r²SCAN gives normal Hf-O bond near the interface of a-HfO₂ on a-InGa₃Zn₂O₈ (3.0 Å into the amorphous HfO2 from interface 1, total charge 0, reaction: Hf-O + H2O → Hf-OH + H-O) (remark: one path at one site in one model; may include a change elsewhere in the stack; the products have a lower arrangement; not checked against measurements) a final-state energy relative to the isolated neutral site and gas-phase H₂O of 0.38 eV.

r²SCAN gives an intact In–O bond close to the interface between amorphous SiO₂ and the amorphous InGaZnO₄ beneath it (model 2) (0.4 Å into the amorphous SiO2 from interface 1, total charge 0, reaction: In-O + H2O → In-OH + H-O) (remark: one path at one site in one model; the bonds that change differ from those named; an end point may not be fully relaxed; the path dips below its end; not checked against measurements) a final-state energy relative to the isolated neutral site and gas-phase H₂O of 1.59 eV.

HISS predicts that a regular In-O bond near the interface of amorphous Al2O3 on amorphous InGaZnO4 (3.3 Å into the amorphous InGaZnO4 from interface 2, total charge 0, reaction: In-O + H2O → In-OH + H-O) (remark: one path at one site in one model; may include a change elsewhere in the stack; the products have a lower arrangement; not checked against measurements) has a final-state energy relative to the isolated neutral site and gas-phase H₂O of 0.27 eV.

r2SCAN+rVV10 gives normal Zn-O bond near the interface of a-HfO₂ on a-InGaZn₄O₇ (0.2 Å into the amorphous HfO2 from interface 1, total charge 0, reaction: among the atoms of Zn-O + H2O, a step that breaks O-Hf and O-H and forms Ga-O, Zn-O, Zn-O, O-Hf and O-H) (remark: one path at one site in one model; the products have a lower arrangement; not checked against measurements) a final-state energy relative to the isolated neutral site and gas-phase H₂O of -0.05 eV.

r2SCAN+rVV10 gives normal Al-O bond near the interface of a-Al₂O₃ on a-SiO₂ (0.6 Å into the amorphous Al2O3 from interface 1, total charge 0, reaction: Al-O + H2O → Al-OH + H-O) (remark: one path at one site in one model; the bonds that change differ from those named; an end point may not be fully relaxed; the path dips below its end; not checked against measurements) a final-state energy relative to the isolated neutral site and gas-phase H₂O of -0.41 eV.